DFT results

Crystal; Case; Functional; Remark; Smallest-magnitude principal value of the ⁶⁹Ga hyperfine tensor [MHz]; Gallium-69 hyperfine parameter along the principal axis of second-strongest coupling [MHz]; Largest-magnitude principal value of the ⁶⁹Ga hyperfine tensor [MHz]
gallium nitride (GaN); O-for-N substitution complexed with a Ga-site vacancy (O_{N}–V_{Ga}), charge 0, spin 1, about Cs symmetry, nucleus: Ga with 4 N at 1.88 to 1.99 Å, 4.68 Å from the atom with the most spin; hybrid DFT (HSE06); "the ground state is unsure; the isotropic part lacks core polarization"; -7.96; -9.81; -10.0